Within HSE06, Fe replacing Cd in rock-salt cadmium sulfide (Fm$\bar{3}$m) (1 of 27 replaced) (remark: doubtful: a hybrid seldom loses a moment, so this one has probably kept a false state from its start) is found to have a calculated energy gap between occupied and unoccupied states of 1.924 eV.
Within r²SCANh, IrIn2BiO8 (Cmmm) (remark: not the ground state) is found to have a calculated energy gap between occupied and unoccupied states of 1.177 eV and a largest single-site spin moment (m$_{max}$) of 0.995 μB.